{"compound": "Pca2₁ Hf0.5Zr0.5O2 with 6.25% Ca on cation sites, compensated by vacancies on 3.12% of O sites", "system": "Hf15Zr15Ca2O62 SQS supercell, one configuration, matched to the polar phase's (001) plane at -2% biaxial strain, own lowest-energy orientation", "method": "DFT-r2SCAN", "remark": "not checked against measurements", "shortest edge of the pseudocubic cell [Å]": 4.955, "middle edge of the pseudocubic cell [Å]": 5.167, "longest edge of the pseudocubic cell [Å]": 5.300}
{"compound": "antipolar orthorhombic ZrO2 (space group Pbca) in which aluminum substitutes for 6.25% of the cations and chlorine for 3.12% of the anions", "system": "σ = 0, single SQS configuration, Zr30Al2O62Cl2", "method": "DFT-PBEsol", "remark": "not checked against measurements", "shortest edge of the pseudocubic cell [Å]": 5.015, "middle edge of the pseudocubic cell [Å]": 5.087, "longest edge of the pseudocubic cell [Å]": 5.273}
{"compound": "antipolar orthorhombic Pbca Hf0.5Zr0.5O2 with a lutetium cation fraction of 6.25% and a compensating oxygen-vacancy concentration of 1.56% of O sites", "system": "Hf15Zr15Lu2O63 SQS supercell, one configuration, matched to the polar phase's (111) plane at -2% biaxial strain, own lowest-energy orientation", "method": "DFT (LDA)", "remark": "not checked against measurements", "shortest edge of the pseudocubic cell [Å]": 4.944, "middle edge of the pseudocubic cell [Å]": 5.007, "longest edge of the pseudocubic cell [Å]": 5.159}
{"compound": "P21/c ZrO2 co-doped with 3.12% Al on the cation sublattice and 1.56% Cl on the anion sublattice", "system": "σ = 0, single SQS configuration, Zr31AlO63Cl", "method": "DFT-r2SCAN", "remark": "not checked against measurements", "shortest edge of the pseudocubic cell [Å]": 5.163, "middle edge of the pseudocubic cell [Å]": 5.205, "longest edge of the pseudocubic cell [Å]": 5.367}
{"compound": "polar orthorhombic (Pca21) ZrO2 with Ti on 12.5% of the cation sites", "system": "clamped to the polar phase's (001) plane at -2% biaxial strain, in its own lowest orientation, one quasi-random Zr28Ti4O64 cell", "method": "DFT (LDA)", "remark": "not checked against measurements", "shortest edge of the pseudocubic cell [Å]": 4.872, "middle edge of the pseudocubic cell [Å]": 5.082, "longest edge of the pseudocubic cell [Å]": 5.205}
{"compound": "P21/c ZrO2 co-doped with 6.25% La on the cation sublattice and 3.12% Cl on the anion sublattice", "system": "σ = 0, single SQS configuration, Zr30La2O62Cl2", "method": "DFT-r2SCAN", "remark": "not checked against measurements", "shortest edge of the pseudocubic cell [Å]": 5.195, "middle edge of the pseudocubic cell [Å]": 5.323, "longest edge of the pseudocubic cell [Å]": 5.325}
{"compound": "antipolar orthorhombic Pbca ZrO2 with an indium cation fraction of 6.25% and a compensating oxygen-vacancy concentration of 1.56% of O sites", "system": "Zr30In2O63 SQS supercell, one configuration, matched to the polar phase's (111) plane at 0% biaxial strain, own lowest-energy orientation", "method": "DFT-PBEsol", "remark": "not checked against measurements", "shortest edge of the pseudocubic cell [Å]": 5.035, "middle edge of the pseudocubic cell [Å]": 5.101, "longest edge of the pseudocubic cell [Å]": 5.248}
{"compound": "antipolar orthorhombic (Pbca) HfO2 with Y on 3.12% of the cation sites and H on 1.56% of the anion sites", "system": "stress-free, one quasi-random Hf31YO63H cell", "method": "DFT-r2SCAN", "remark": "not checked against measurements", "shortest edge of the pseudocubic cell [Å]": 5.014, "middle edge of the pseudocubic cell [Å]": 5.073, "longest edge of the pseudocubic cell [Å]": 5.233}